Simulation summary

## NbOIBr (space group P1)
vdW-DF3-opt2 results
mixing enthalpy with respect to C2 NbOBr2 and C2 NbOI2: 5.274 meV per atom

## Nb2O2IBr3 (space group P1)
r2SCAN+D3(BJ)-ATM results
mixing enthalpy with respect to C2 NbOBr2 and C2 NbOI2: 2.413 meV per atom